Simulation summary

Si-N bond breaking in silicon nitride (modeled by the cluster Si(NH₂)(OH)₂-N(SiH₃)₂) by an aqueous etchant of HF plus H₃PO₄, associative reaction path, 1 M etchant as a preformed complex, 3 added explicit waters by LC-ωPBE-D3(BJ)/SMD//B3LYP-D4 (remark: this method missed its lab check) -> Gibbs energy of the product complex relative to the separated reactants (25 °C) -64.9 kJ/mol